{"compound": "gaseous Ru(PF3)5", "method": "PBE0-D3(BJ)", "smallest Ru-P interatomic distance, central atom to ligand [Å]": 2.220, "max. Ru-P bond length (central atom to ligand) [Å]": 2.234, "IAO atomic charge at the Ru center [e]": -0.30, "central-atom Ru charge from Bader charge analysis [e]": -0.12}